Computed values

r²SCAN on r²SCAN+rVV10 geometries gives a slab model of the orthorhombic Pca21 HfO2 (001) surface (free-standing, 6 cation layers) (polar axis along c, 1×2 supercell (52 Å²) with 2 OH⁻ adsorbed on the positive surface and 2 H⁺ on the negative surface, 1 Mg substituting for Hf and 1 oxygen vacancy, dopants in the outermost cation layer of the positive polar surface) (remark: the same calculation in r2SCAN+rVV10 missed its lab check; the doped film is only metastable with the dopants in the middle) a segregation energy from the film's middle (negative if favorable) of -0.536 eV per Mg.
PBEsol on r²SCAN+rVV10 geometries predicts that a free-standing α-Al2O3(10-10) slab (corundum, R-3c) with 8 cation layers (indexed on a 4.8 × 4.8 × 13.0 Å cell, 2×1 cell, bare, doped with 2 Mg for Al and 1 O vacancy per 123 Å² cell, dopants in the outermost cation layer) (remark: the same calculation in r2SCAN+rVV10 missed its lab check) has a segregation energy from the film's middle (negative if favorable) of -0.679 eV per Mg.